First-principles data

ZrTi2V6Mn3 (Immm) | LDA | calculated band-gap energy 0.0 eV
monoclinic PSc<sub>3</sub>Te (#11), Se<sub>Te</sub> defect, 1 in 6 | HSE06 | N(E) within ~0.4 eV of E<sub>F</sub> 0.542 states/eV per atom
tetragonal AgAu<sub>2</sub>Nb (#123), (1 1 0) surface plane, 8.1 Å film | PBEsol | N(E) within ~0.2 eV of E<sub>F</sub> 0.855 states/eV per atom
tetragonal AuIn<sub>8</sub>La<sub>2</sub> (#123), Pd<sub>Au</sub> defect, 1 in 4 | OFR2 | N(E) within ~0.4 eV of E<sub>F</sub> 0.451 states/eV per atom